Computed values

formula  space group  theory  magnetic moment at the Pu site [μ_B]
Rb2Pu(BO3)2  No. 166  r2SCAN meta-GGA  3.57